Computed values

We ran HSE06 on an N vacancy near the interface of Si3N4 on the polar faces of Al0.25Ga0.75N (1.4 Å into the amorphous Si3N4 from interface 2, the N face, (000-1), of Al0.25Ga0.75N against Si3N4, at a site bonded to 3 Si) (remark: one site in one model; a metastable level; this method missed its lab check) and found that its Fermi level position above the Al0.25Ga0.75N VBM where the stable charge state changes between +1 and 0 is 3.53 eV, its EC − Et (+1/0, Al0.25Ga0.75N) is 0.19 eV, its +1/0 trap level above the valence band edge of amorphous Si3N4 is 2.98 eV and its conduction band minimum of amorphous Si3N4 minus the (+1/0) charge transition level is 1.46 eV.
We ran ωB97M-V/SMD//B3LYP-D4 with no outer waters on the aqueous conversion of [Ni(H3SiO4)2(H2O)4] (octahedral, triplet, ligand bound by 1 O and 1 OH, protonated at O ×5 and coordinated O) to [Ni(H3SiO4)2(H2O)3] (octahedral, triplet, ligand bound by 2 O and 1 OH, protonated at O ×5 and coordinated O) (balanced by liquid water; ligand, in any protonation state: silicate) (remark: not checked against measurements) and found that its ΔG⦵ at 25 °C is 5.0 kJ/mol.
We ran r²SCAN+rVV10 on polar orthorhombic (Pca21) HfO2 with Fe on 12.5% of the cation sites and compensating vacancies on 3.12% of the O sites (stress-free, one quasi-random Hf28Fe4O62 cell, single domain, axis 1 the long one and 3 along the polarization as counted from fluorite) (remark: not checked against measurements) and found that its elastic constant C11 is 320 GPa, its elastic constant C22 is 369 GPa, its elastic constant C33 is 371 GPa, its elastic constant C23 is 122 GPa, its elastic constant C13 is 88 GPa and its elastic constant C12 is 120 GPa.
When an O atom (bonded to 1 In, 2 Ga and 1 Zn; to 1 In and 2 Ga without the defect; 3.67 Å from the defect) at an O vacancy holding one H (charge -1; as H on metal; the missing O was bonded to 1 In, 1 Ga and 2 Zn; nearest metals Ga at 1.9 Å, Zn at 2.1 Å, In at 2.3 Å, Ga at 2.4 Å and Zn at 2.5 Å) in amorphous InGaZnO4 (cooled at 270 K/ps) is calculated with r2SCAN (remark: such values missed their lab check; a learned potential made the glass; metals trap two of the electrons, and in HSE06 such forms are almost never as stable as charge +1), the ¹⁷O C_Q is 2.14 MHz and the asymmetry parameter of the nuclear quadrupole interaction is 0.88.